monoclinic Bi$_{2}$SbGaTe$_{6}$ (Pm), freestanding sheet, 2-layer
functional: LDA
remark: doubtful
ionization potential: 5.02 eV

monoclinic ordered Cd$_{0.25}$Zn$_{0.75}$Se$_{0.5}$Te$_{0.5}$ (010) (Cm), d$_{slab}$ = 10.5 Å
functional: PBEsol
ionization potential: 5.43 eV

hexagonal CaCuAs (10$\bar{1}$0) (P$\bar{6}$2m), d$_{slab}$ = 17.5 Å
functional: HSE06
ionization potential: 2.58 eV

monoclinic Ga$_{2}$Si$_{2}$O$_{7}$ (010) (P2$_{1}$/c), d$_{slab}$ = 9.4 Å
functional: HSEsol
ionization potential: 8.94 eV

trigonal ScAgSe$_{2}$ (10$\bar{1}$0) (P$\bar{3}$m1), d$_{slab}$ = 6.7 Å
functional: PBEsol
ionization potential: 5.38 eV

YHBrI (P-3m1), sheet, 2 layers
functional: HISS+SOC
ionization potential: 6.82 eV

monoclinic Al$_{2}$Ge$_{2}$O$_{7}$ (010) (P2$_{1}$/c), d$_{slab}$ = 9.6 Å
functional: HSE06
ionization potential: 8.95 eV

orthorhombic Mg$_{2}$GeO$_{4}$ (magnesium orthogermanate) (Pbam), (110)-oriented surface, d$_{slab}$ = 8.9 Å
functional: LDA
ionization potential: 5.31 eV

TlAsTe2 (R3m), (11-20) surface, 8.3 Å film
functional: r2SCAN
ionization potential: 4.82 eV

orthorhombic Hg$_{2}$ZnS$_{3}$ (010) (Cmc2$_{1}$), d$_{slab}$ = 3.5 Å
functional: r2SCAN
ionization potential: 5.75 eV

tetragonal CdO (cadmium(II) oxide) (I4/mcm), (100)-oriented surface, d$_{slab}$ = 7.6 Å
functional: PBEsol
ionization potential: 5.07 eV

tetragonal Rb$_{2}$CdF$_{2}$Cl$_{2}$ (100) (I4/mmm), d$_{slab}$ = 9.1 Å
functional: PBEsol
ionization potential: 6.13 eV